CaMgAgZn2 (Imm2) was studied in r2SCAN, where its shortest Ag–Zn bond length equals 2.57 Å, its closest Zn–Zn contact distance equals 2.64 Å, its shortest Mg–Zn bond length equals 2.69 Å and its shortest Ca–Zn bond length equals 3.19 Å.
Within r2SCAN, cubic Sc2MgHg (Fm-3m) is found to have a density of states at the Fermi level of 0.71 per eV per atom.
Within r2SCAN, Mn2MoAl (Fm-3m) is found to have a density of states at the Fermi level of 0.41 per eV per atom.
KLaS4 (P4/nbm) was studied in r2SCAN+rVV10, where its mean Bader atomic volume of potassium equals 21.1 Å³, its mean Bader atomic volume of lanthanum equals 20.4 Å³ and its mean Bader atomic volume of sulfur equals 26.8 Å³.
Within r2SCAN+rVV10, orthorhombic CeGdSe4S2 (Amm2) is found to have a density of states at the Fermi level of 0.37 per eV per atom.
Within r2SCAN+U, triclinic ZnMn2CrO6 (P1) is found to have a C11 of 340 GPa, a C12 of 165 GPa, a C13 of 131 GPa, a C22 of 333 GPa, a C23 of 128 GPa and a C33 of 291 GPa.
monoclinic BiMgTiO5 (P21/c) was studied in r2SCAN, where its E_f equals -2.31 eV atom⁻¹.
YPtAuZn (R3m) was studied in r2SCAN, where its E_f equals -0.84 eV atom⁻¹.
Within r2SCAN, CuScOS (P2221) is found to have a shortest Sc–O bond length of 2.10 Å and a shortest Cu–S bond length of 2.12 Å.
DyPt2Ge2 (P4/nmm) was studied in r2SCAN, where its bulk modulus B_0 equals 145 GPa.
Within r2SCAN, orthorhombic Sr10Si10O (Immm) is found to have a R at λ = 450 nm of 35 %, a R at λ = 550 nm of 35 %, a R at λ = 633 nm of 38 % and a R at λ = 650 nm of 37 %.
Within r2SCAN+rVV10, triclinic C17H15BrO3 (P-1) is found to have a theoretical energy band gap of 1.86 eV.
tetragonal Pt4Cu3Ge (I4/mmm) was studied in r2SCAN, where its C11 equals 288 GPa, its C12 equals 172 GPa, its C13 equals 192 GPa, its C33 equals 239 GPa, its C44 equals 81.9 GPa and its C66 equals 92.6 GPa.
Within r2SCAN, orthorhombic BaRhIn4 (Pmma) is found to have a real part of the dielectric constant at a wavelength of 633 nm of -5.0 and a dielectric loss factor ε″ at 633 nm wavelength of 25.
GaHf4S8 (R-3m) was studied in r2SCAN, where its imaginary dielectric function ε_2 (interband only) at 0.5 eV equals 2.7, its imaginary dielectric function ε_2 (interband only) at 0.75 eV equals 0.40, its imaginary dielectric function ε_2 (interband only) at 1 eV equals 0.10, its imaginary dielectric function ε_2 (interband only) at 1.25 eV equals 0.30, its imaginary dielectric function ε_2 (interband only) at 1.5 eV equals 0.55 and its imaginary dielectric function ε_2 (interband only) at 2 eV equals 1.1.
Within r2SCAN+rVV10, hexagonal Eu(SH)I (P63mc) is found to have a theoretical energy band gap of 0.90 eV.
Within r2SCAN, recoil-free γ-ray resonance absorption by europium-151 in hexagonal Eu5(PO4)3Cl (P63/m) is found to have an average isomer shift relative to EuF3 of -14.3 mm/s.
Within r2SCAN+U+rVV10, monoclinic KTl3V2Cl9 (C2/m) is found to have an electron effective mass along an axis tilted 10 degrees from [101] of 12 m_e and an effective mass of electrons along the crystallographic b axis of 25 m_e.
LuNiAl4 (Cmcm) was studied in r2SCAN, where its R at λ = 450 nm equals 60 %, its R at λ = 550 nm equals 59 %, its R at λ = 633 nm equals 58 % and its R at λ = 650 nm equals 58 %.
Within r2SCAN+U, monoclinic LiMnP2O7 (C2) is found to have a shortest P–O bond length of 1.50 Å, a shortest Mn–O bond length of 1.89 Å and a shortest Li–O bond length of 1.98 Å.
Within r2SCAN+U, monoclinic CsLiUCl5 (C2/c) is found to have an abs(C_Q) for Li of 0.020 MHz and a frequency of the uppermost Li NQR line of 0.011 MHz.
Within r2SCAN, orthorhombic Ti3NbIr2 (Cmmm) is found to have a theoretical energy band gap of 0.00 eV.
monoclinic BaIn4I6 (Cm) was studied in r2SCAN+rVV10, where its shortest In–I bond length equals 3.17 Å and its shortest Ba–I bond length equals 3.46 Å.
Sr4ScMoO8 (P2/m) was studied in r2SCAN+U shifted to the HSE06 gap, where its theoretical optical absorption onset relative to E_g equals 1.91 eV, its absorption threshold for vertical transitions at α = 10 μm⁻¹ equals 3.54 eV, its α at 589 nm (direct transitions only) equals 0.20 per μm and its η_max of an ideal 0.5 μm thick solar cell (direct transitions only) equals 12.2 %.
Within r2SCAN, triclinic Sc3CoPt (P-1) is found to have an E_f of -0.63 eV atom⁻¹.
monoclinic CsRbTlCl3 (P21/m) was studied in r2SCAN+rVV10, where its splitting of the top two valence bands equals 0.00 eV.
triclinic C7H13N3 (P-1) was studied in r2SCAN+rVV10, where its DOS effective mass m_d* of the conduction band equals 1.7 m_e, its effective conduction band density of states (300 K) equals 5.4e+19 cm^-3, its energy separation between the two lowest conduction bands equals 0.43 eV, its m_h* equals 3.3 m_e, its hole density-of-states effective mass equals 3.3 m_e and its N_V (300 K) equals 1.5e+20 cm^-3.
tetragonal CaCoN (P4/mmm) was studied in r2SCAN, where its shear modulus μ equals 61.0 GPa, its Young's modulus of elasticity equals 153 GPa, its Poisson's ratio ν equals 0.25, its crystallographic density D_x equals 4.16 g/cc, its hydrostatic bulk modulus equals 93.7 GPa and its universal anisotropy index A^U equals 2.8.
rhombohedral Ca2Pd6P (R-3m) was studied in r2SCAN, where its ω_p equals 3.45 eV, its rms band velocity at the Fermi level equals 5.45 ×10⁵ m/s, its product of resistivity and mean free path equals 23.9 ×10⁻¹⁶ Ω m², its smallest intraband plasma frequency equals 3.44 eV, its max. plasma freq. equals 3.45 eV and its ρλ product along the best axis equals 23.7 ×10⁻¹⁶ Ω m².
KGdS2 (R-3m) was studied in r2SCAN+rVV10, where its abs(C_Q) for Gd equals 141 MHz, its frequency of the uppermost Gd NQR line equals 70.3 MHz, its EFG tensor eigenvalue V_zz for S equals 0.035 ×10²¹ V/m², its sulfur electric field gradient (EFG) asymmetry parameter equals 0.29, its abs(C_Q) for S equals 0.059 MHz and its frequency of the uppermost S NQR line equals 0.030 MHz.
monoclinic Rb3CdB5O10 (P21/c) was studied in r2SCAN, where its shortest B–O bond length equals 1.33 Å, its shortest Cd–O bond length equals 2.15 Å and its shortest Rb–O bond length equals 2.76 Å.
monoclinic C18H24N6NiS4 (C2) was studied in r2SCAN+SOC, where its valence-band spin splitting equals 1 meV and its spin splitting Δ_CB equals 0.00 meV.